First-principles data

## InGaAl₄P₆ [C222]
r2SCAN meta-GGA results
harmonic mean of the directional hole effective masses: 0.319 m_0